According to B2GP-PLYP-D3(BJ)//ωB97X-D3(BJ), the electron-induced dipolar dissociation of gaseous IrF$_2$(NH$_2$) into F⁻ and IrF(NH$_2$)⁺ (remark: not checked against measurements; spin-contaminated) has a thermochemical threshold energy at 0 K of 9.79 eV.
At the B2GP-PLYP-D3(BJ)//ωB97X-D3(BJ) level, the gas-phase electron-impact dissociative ionization CF$_3$COOH + e⁻ → OH⁺ + CF$_3$CO + 2e⁻ (parent molecule: trifluoroacetic acid) (remark: this method's mean absolute error is over its lab check's limit) shows a thermochemical threshold energy at 0 K of 17.51 eV.
According to B2GP-PLYP-D3(BJ)//ωB97X-D3(BJ), the gas-phase dissociative electron attachment e⁻ + SiF2ClI → SiFClI⁻ + F (remark: not checked against measurements) has a thermochemical threshold energy at 0 K of 3.62 eV.
According to ωB97M-V//ωB97X-D3(BJ), the gas-phase dissociative ionization e⁻ + In(dmae) → In⁺ + dmae + 2 e⁻ (dmae: 2-dimethylaminoethoxo) (remark: not checked against measurements) has a thermochemical threshold energy at 0 K of 9.55 eV.
At the r2SCAN-D4//ωB97X-D3(BJ) level, the gas-phase electron-impact dissociative ionization SiH$_2$(OSiH$_3$) + e⁻ → H⁺ + SiH(OSiH$_3$) + 2e⁻ (remark: not checked against measurements) shows a thermochemical threshold energy at 0 K of 16.29 eV.
At the B2GP-PLYP-D3(BJ)//ωB97X-D3(BJ) level, the gas-phase dissociative electron attachment e⁻ + Ge(OH)(OiPr) → Ge(OiPr) + OH⁻ (remark: not checked against measurements) shows a thermochemical threshold energy at 0 K of 2.76 eV.
According to PBE0-D3(BJ)//ωB97X-D3(BJ), the gas-phase dissociative electron attachment e⁻ + WCl5(NEtMe) → WCl5⁻ + NEtMe (remark: not checked against measurements) has a thermochemical threshold energy at 0 K of -1.20 eV.
According to CCSD(T)//ωB97X-D3(BJ), the electron-induced dipolar dissociation of gaseous ZrO$_2$ into O⁻ and ZrO⁺ (remark: not checked against measurements) has a thermochemical threshold energy at 0 K of 11.92 eV.